[r²SCAN] amorphous Ga2O3 (a-Ga2O3), Ga atom (bonded to 5 O; 2.62 Å from the defect) at interstitial H (charge -1; as a hydroxyl; nearest metals Ga at 2.6 Å, Ga at 2.6 Å, Ga at 2.8 Å, Ga at 2.8 Å and Ga at 2.9 Å) (remark: such values missed their lab check; a learned potential made the glass; metals trap two of the electrons, and in HSE06 such forms are almost never as stable as charge +1): ⁷¹Ga QCC (C_Q) = -17.2 MHz, asymmetry parameter η of the electric field gradient tensor = 0.67